crystal	case	theory	remark	energy change per molecule on reaction of the gas with the uncoated surface (negative if energy is released) [eV]	φ (uncoated substrate) [eV]
bare Cu(100) surface	ordered monolayer of the phosphonic acid C4H11O3P (R-PO(OH)2 → RPO3H* + ½ H2, R = butyl), Γ = 3.94 molecules nm⁻², 1/cell	r2SCAN+rVV10 on rev-vdW-DF2 geometries	not checked against measurements	-2.19	4.66